First-principles data

Mo4 Re1 S9 Te1 (Cm) by HSE06+D3(BJ) → theoretical band gap 0.00 eV
Br2 Cs1 I1 (11$\bar{2}$0) (R$\bar{3}$m), 16.1 Å thin film by WC → theoretical band gap 1.86 eV
Co2 Ge3 O8 (100) (C2/m), 4.8 Å thin film by HSE06 → theoretical band gap 3.62 eV
Co3 Pd2 Pt1, (100)-oriented film, about 11 Å thick, orientation given in the ordered crystal's axes, with nickel in place of the outermost palladium by PBEsol → theoretical band gap 0.00 eV